Simulation summary

Q: What does SCAN give for cubic Be<sub>26</sub>AsTe<sub>27</sub> in F-43m, #216?
A: The calculated maximum gap around the Fermi energy is 0.954 eV and the calculated ε(lowest unoccupied) − ε(highest occupied) is 0.000 eV.

Q: What does DFT-PBEsol give for the (10-10) face of trigonal V<sub>4</sub>Cr<sub>2</sub>Mn<sub>3</sub> in P-3m1, #164 (13.9 Å film)?
A: The DOS within ~0.2 eV of E<sub>F</sub> is 0.781 states/eV per atom.